Computed values

an extra Pd atom in amorphous Ti37Al27C36, relaxed from the largest voids, mean over sites by PBEsol on r2SCAN geometries (remark: the same calculation in r2SCAN missed its lab check; a learned potential made the glass; an estimate, as the glass settled further at some sites; single hops understate the barrier to diffusion) => solution energy at the easiest hop's saddle (against bulk Pd) -0.31 eV
an extra Na atom in amorphous Ru80P20, relaxed from the largest voids, mean over sites by PBEsol on r2SCAN geometries (remark: not checked against measurements; a learned potential made the glass; other atoms move most in some hops) => solution energy at the easiest hop's saddle (against bulk Na) 4.17 eV
Al_i in amorphous Ta40W35Si25, largest interstitial voids as initial sites, relaxed, arithmetic mean over sites by DFT-r2SCAN (remark: this method missed its lab check; a learned potential made the glass; some hops end in hardly any well; other atoms move most in some hops; some hops don't start from their lowest state; an estimate, as the glass settled further at some sites; the glass settled further at some sites; single hops understate the barrier to diffusion) => solution energy at the easiest hop's saddle (against bulk Al) 1.85 eV
an extra Ti atom in amorphous TaN, relaxed from the largest voids, mean over sites by DFT-r2SCAN (remark: this method missed its lab check; a learned potential made the glass; an estimate, as the glass settled further at some sites; single hops understate the barrier to diffusion) => solution energy at the easiest hop's saddle (against bulk Ti) 0.72 eV
Mg_i in amorphous W2N, largest interstitial voids as initial sites, relaxed, arithmetic mean over sites by DFT-r2SCAN (remark: this method missed its lab check; a learned potential made the glass; the glass settled further at some sites; an estimate, as the glass settled further at some sites; single hops understate the barrier to diffusion) => solution energy at the easiest hop's saddle (against bulk Mg) 1.56 eV
Ta_i in amorphous Ni50Ta50, largest interstitial voids as initial sites, relaxed, arithmetic mean over sites by DFT-r2SCAN (remark: not checked against measurements; a learned potential made the glass; some hops don't start from their lowest state) => solution energy at the easiest hop's saddle (against bulk Ta) 2.41 eV
Mg_i in amorphous Ta4N5, largest interstitial voids as initial sites, relaxed, arithmetic mean over sites by RPBE on r2SCAN geometries (remark: the same calculation in r2SCAN missed its lab check; a learned potential made the glass; the glass settled further at some sites; an estimate, as the glass settled further at some sites; other atoms move most in some hops; single hops understate the barrier to diffusion) => solution energy at the easiest hop's saddle (against bulk Mg) 1.22 eV
Ru_i in amorphous TaN, largest interstitial voids as initial sites, relaxed, arithmetic mean over sites by DFT-r2SCAN (remark: this method missed its lab check; a learned potential made the glass; some hops end in hardly any well; an estimate, as the glass settled further at some sites; single hops understate the barrier to diffusion) => solution energy at the easiest hop's saddle (against bulk Ru) 2.45 eV
Pd_i in amorphous Ni55W45, largest interstitial voids as initial sites, relaxed, arithmetic mean over sites by RPBE on r2SCAN geometries (remark: not checked against measurements; a learned potential made the glass; other atoms move most in some hops) => solution energy at the easiest hop's saddle (against bulk Pd) 2.21 eV
an extra Ag atom in amorphous Ni55W45, relaxed from the largest voids, mean over sites by RPBE on r2SCAN geometries (remark: not checked against measurements; a learned potential made the glass; other atoms move most in some hops) => solution energy at the easiest hop's saddle (against bulk Ag) 3.16 eV
Mg_i in amorphous Ru70Ta30, largest interstitial voids as initial sites, relaxed, arithmetic mean over sites by DFT-r2SCAN (remark: not checked against measurements; a learned potential made the glass; other atoms move most in some hops; some hops don't start from their lowest state) => solution energy at the easiest hop's saddle (against bulk Mg) 2.42 eV
Cu_i in amorphous TaC, largest interstitial voids as initial sites, relaxed, arithmetic mean over sites by RPBE on r2SCAN geometries (remark: the same calculation in r2SCAN missed its lab check; a learned potential made the glass; other atoms move most in some hops; an estimate, as the glass settled further at some sites; the glass settled further at some sites; single hops understate the barrier to diffusion) => solution energy at the easiest hop's saddle (against bulk Cu) 1.26 eV
an extra Ge atom in amorphous TaC, relaxed from the largest voids, mean over sites by RPBE on r2SCAN geometries (remark: the same calculation in r2SCAN missed its lab check; a learned potential made the glass; an estimate, as the glass settled further at some sites; the glass settled further at some sites; some hops don't start from their lowest state; single hops understate the barrier to diffusion) => solution energy at the easiest hop's saddle (against bulk Ge) 2.33 eV
Sb_i in amorphous MoN, largest interstitial voids as initial sites, relaxed, arithmetic mean over sites by RPBE on r2SCAN geometries (remark: the same calculation in r2SCAN missed its lab check; a learned potential made the glass; some hops end in hardly any well; an estimate, as the glass settled further at some sites; single hops understate the barrier to diffusion) => solution energy at the easiest hop's saddle (against bulk Sb) 4.30 eV
Ti_i in amorphous W39Si23N38, largest interstitial voids as initial sites, relaxed, arithmetic mean over sites by RPBE on r2SCAN geometries (remark: the same calculation in r2SCAN missed its lab check; a learned potential made the glass; an estimate, as the glass settled further at some sites; the glass settled further at some sites; single hops understate the barrier to diffusion) => solution energy at the easiest hop's saddle (against bulk Ti) 0.26 eV
Be_i in amorphous MoN, largest interstitial voids as initial sites, relaxed, arithmetic mean over sites by PBEsol on r2SCAN geometries (remark: the same calculation in r2SCAN missed its lab check; a learned potential made the glass; an estimate, as the glass settled further at some sites; single hops understate the barrier to diffusion) => solution energy at the easiest hop's saddle (against bulk Be) 0.00 eV